Task: estimate the r²SCAN+rVV10 result for CsPbCl3 (P-1).
Answer: computed band gap 4.0 eV

Q: What does HSE06 give for half-Heusler NaMgP?
A: The computed band gap is 2.3 eV.

Q: What does GW (G0W0 from r²SCAN) give for BaZrS3 (Pm-3m)?
A: The computed band gap is 1.5 eV.
Experimentally, BaZrS3 (perovskite, Pnma) has a band gap of 1.73 eV (direct, UV-Vis and photoluminescence).

Q: What does r²SCAN+U give for Tl2MoF6 (I4/mmm, tetragonal)?
A: The computed band gap is 2.0 eV.

Task: estimate the r²SCANh result for Na2PtH4 (P4/mmm, tetragonal).
Answer: computed band gap 0.7 eV

Q: What does an optimally tuned hybrid with spin-orbit coupling give for α-Cs2MoO4 (Pnma)?
A: The computed band gap is 7.8 eV.

Task: estimate the HSE06 result for LiCoCl4 (P2/c, monoclinic).
Answer: computed band gap 2.7 eV

Task: estimate the r²SCAN result for titanium(II) sulfide (P-6m2, hexagonal).
Answer: computed band gap 0.0 eV

Q: What does HSE06 give for Cs2Al2O(AsO4)2 (P-1, triclinic)?
A: The computed band gap is 5.9 eV.

Task: estimate the HSE06 result for copper iron disulfide (Cm, monoclinic).
Answer: computed band gap 1.1 eV
In the lab, CuFeS2 (chalcopyrite, I-42d) shows a band gap of 0.53 eV (298 K).

Q: What does r²SCAN+U give for wolframite-type manganese(II) molybdate?
A: The computed band gap is 1.8 eV.

Task: estimate the PBE result for hcp Ge (P63/mmc).
Answer: computed band gap 0.0 eV